DFT results

Task: estimate the r²SCAN result for an O atom (bonded to 1 In and 2 Ga; 2.93 Å from the defect) at interstitial H (charge -1; as a hydroxyl; nearest metals Zn at 2.6 Å, Zn at 2.7 Å, In at 2.7 Å, Ga at 3.1 Å and Ga at 3.3 Å) in InGaZnO₄ with an amorphous structure (remark: such values missed their lab check; a learned potential made the glass; metals trap two of the electrons, and in HSE06 such forms are almost never as stable as charge +1; includes a lasting rearrangement of the glass).
Answer: ¹⁷O C_Q 3.38 MHz and electric-field-gradient (EFG) asymmetry η 0.43